Calculations on Ti(HCl)(NH)Cl2* → Ti(NH)Cl2* + HCl* on N/Ti-terminated TiN(100) with rev-vdW-DF2 (remark: freeing the products takes more than this barrier; a reactant or product has no intact minimum) yield a length of the breaking Ti-Cl bond in the transition state of 3.80 Å, an absolute value of the transition-state imaginary frequency, frozen slab of 41 1/cm, a net Bader charge of the adsorbate at the transition state of -0.58 e and an E_ZPE(TS) − E_ZPE(IS) of 0.00 eV.